Q: What does r2SCAN+rVV10 shifted to the HSE06 gap give for GaPSe2S2 (P222)?
A: The refractive index at 589 nm (along a) is 2.43, the refractive index at 589 nm (along b) is 2.46 and the refractive index at 589 nm (along c) is 2.29.

Q: What does r2SCAN+rVV10 shifted to the HSE06 gap give for KCmS2 (No. 166)?
A: The refractive index at 589 nm (across c) is 2.42 and the refractive index at 589 nm (along c) is 2.23.

Q: What does r2SCAN shifted to the HSE06 gap give for Sr4CuZnW2O12 (No. 83)?
A: The refractive index at 589 nm (across c) is 2.13 and the refractive index at 589 nm (along c) is 2.02.

Q: What does r2SCAN+rVV10 shifted to the HSE06 gap give for Na3Nd2ErTe6 (No. 12)?
A: The refractive index at 589 nm (perpendicular to the ab plane) is 2.78, the refractive index at 589 nm (along b) is 3.11 and the refractive index at 589 nm (along a) is 3.12.

Q: What does r2SCAN shifted to the HSE06 gap give for FeRh2Se4 (C2/m)?
A: The refractive index at 589 nm (at 45° from a) is 3.76, the refractive index at 589 nm (along b) is 4.02 and the refractive index at 589 nm (at 14° from c) is 4.68.

Task: estimate the r2SCAN shifted to the HSE06 gap result for double perovskite NaLa2IrO6.
Answer: refractive index at 589 nm (at 20° from a) 2.14, refractive index at 589 nm (at 54° from c) 2.62 and refractive index at 589 nm (along b) 2.88

Q: What does r2SCAN shifted to the HSE06 gap give for LiAuGa2S4 (No. 82)?
A: The refractive index at 589 nm (across c) is 2.62 and the refractive index at 589 nm (along c) is 2.56.

Task: estimate the r2SCAN shifted to the HSE06 gap result for Tl3Al2(PO4)3 (No. 62).
Answer: refractive index at 589 nm (along a) 1.89, refractive index at 589 nm (along b) 1.83 and refractive index at 589 nm (along c) 1.87